DFT results

r2SCAN+SOC predicts that the (1 1 0) surface of W5As4 (I4/m, #87) (13.6 Å thick) has an electronic density of states near the Fermi level (within about 0.2 eV) of 0.513 states/eV per atom.